First-principles data

c-BN, B-site vanadium, net charge 0, total spin 1, approximate point group Td
functional: HSE06
total boron spin population: 0.13 electrons
total nitrogen spin population: 0.08 electrons
total vanadium spin population: 1.79 electrons